Computed values

Task: estimate the harmonic transition-state theory on RPBE//rev-vdW-DF2 result for the reaction Rh(acac)(cod)* → Rh(acac)* + cod* on Rh(111) precovered with 5.1 O per nm² (1.57 nm² cell, acac: acetylacetonate, cod: 1,5-cyclooctadiene) (remark: the barrier may be far too high, as the path may not begin at the reactant's lowest pose; only an estimate, as no saddle converged; may be too fast, as any rise to the separated fragments isn't counted; the reactant is unbound in this method, so this means little).
Answer: base-10 logarithm of the forward reaction rate constant in s⁻¹ at 200 °C -8.1, base-10 logarithm of the forward reaction rate constant in s⁻¹ at 300 °C -4.2 and base-10 logarithm of the forward reaction rate constant in s⁻¹ at 400 °C -1.5

Q: What does harmonic transition-state theory on rev-vdW-DF2 give for the reaction Ir(C2H4)2(acac)* → Ir(C2H4)(acac)* + C2H4* on Ir(111) precovered with 5.6 CO per nm² (1.61 nm² cell, acac: acetylacetonate) (remark: this method missed its lab check on clean surfaces' barriers; may be too fast, as any rise to the separated fragments isn't counted)?
A: The base-10 logarithm of the forward reaction rate constant in s⁻¹ at 200 °C is 6.3, the base-10 logarithm of the forward reaction rate constant in s⁻¹ at 300 °C is 7.5, the base-10 logarithm of the forward reaction rate constant in s⁻¹ at 400 °C is 8.4 and the base-10 logarithm of the reaction probability per incident gas molecule at 300 °C, if not blocked by the layer is 0.0.

Task: estimate the harmonic transition-state theory on optB88-vdW//rev-vdW-DF2 result for the reaction MoO2(acac)2* + O* → MoO2(CH3C(O)CHC(CH2)O)(acac)* + OH* on Mo(111) (acac: acetylacetonate) (remark: the same calculation in rev-vdW-DF2 missed its lab check on barriers).
Answer: log10 of the forward rate coefficient in s⁻¹ per surface site at 200 °C, for unit coverages of the reactants 4.9, log10 of the forward rate coefficient in s⁻¹ per surface site at 300 °C, for unit coverages of the reactants 6.3, log10 of the forward rate coefficient in s⁻¹ per surface site at 400 °C, for unit coverages of the reactants 7.2 and log10(k_rev/s⁻¹) at 300 °C, per site at unit coverages 2.5

Q: What does harmonic transition-state theory on RPBE//rev-vdW-DF2 give for the elementary step (CH3)2NNH2* → CH3N(CH2)NH2* + H* on O-covered Ru(0001) with 9.8 preadsorbed O atoms per nm² (periodic surface cell of 1.02 square nanometres) (remark: may be too fast, as any rise to the separated fragments isn't counted)?
A: The base-10 logarithm of the forward reaction rate constant in s⁻¹ at 200 °C is 3.4, the base-10 logarithm of the forward reaction rate constant in s⁻¹ at 300 °C is 5.2 and the base-10 logarithm of the forward reaction rate constant in s⁻¹ at 400 °C is 6.5.